DFT results

We ran r2SCAN meta-GGA on a neutral interstitial hydrogen atom in LaRh2ZnSi [P4/nmm, tetragonal] (30 atoms per supercell, pure elements as reference) and found that its E_form is 0.08 eV. We ran r2SCAN meta-GGA on the (110) face of BiTeS [C2/m, monoclinic] (12.3 Å thick film) and found that its electron work function is 4.36 eV. When the (110) face of B2 DyCd (13.1 Å thick film) is calculated with DFT (PBEsol), the mean nearest-neighbour distance is 3.188 Å, the slab thickness between the outermost nuclei is 10.57 Å and the shortest interatomic distance is 3.159 Å. We ran AM05 on a neutral germanium monovacancy (next to 4 Ge, 2 Ta and 2 Ti) in TiTaCu2Ge4 [P4mm, tetragonal] (periodic cell with 32 atoms) and found that its average DOS within approximately ±0.4 eV of the Fermi level is 0.365 states/eV per atom. We ran r2SCAN+D3(BJ) on a neutral silver monovacancy (site 1 of 2) in PdAg2 [Pnma, orthorhombic] (periodic cell with 36 atoms) and found that its average DOS within approximately ±0.4 eV of the Fermi level is 0.335 states/eV per atom. When the (010) face of K2PdF3Br [Amm2, orthorhombic] (9.9 Å thick film) is calculated with HSE06 hybrid DFT, the computed energy band gap is 2.86 eV. When the (110) face of TiMnFeCo [F-43m, cubic] (6.1 Å thick film) is calculated with DFT (PBEsol) (remark: doubtful), the surface energy σ is 2.60 J/m^2. When TaMo10 [C2/m] is calculated with optPBE-vdW (remark: doubtful: it includes the strain energy of another functional's geometry), the ΔHf is -0.04 eV per atom. When a neutral Hf-on-Ti antisite (next to 1 Hf, 6 In and 5 Ti) in Hf2Ti4In3 [C2/m] (27-atom cell) is calculated with r2SCAN+SOC, the average DOS within approximately ±0.4 eV of the Fermi level is 0.856 states/eV per atom. We ran r2SCAN meta-GGA on a neutral La interstitial in La2AsSe [R-3m] (28-atom cell, from the pure elements) and found that its E_form is 4.60 eV. When a platinum atom occupying a titanium lattice site in ramsdellite-type TiO2 (1 out of 8) is calculated with r2SCAN meta-GGA, the substitution energy E_sub is 8.38 eV. When the (010) face of ordered Hf0.5Ti0.5Ni [P21/m, monoclinic] (9.9 Å thick film) is calculated with r2SCAN+rVV10, the average DOS within approximately ±0.2 eV of the Fermi level is 0.830 states/eV per atom.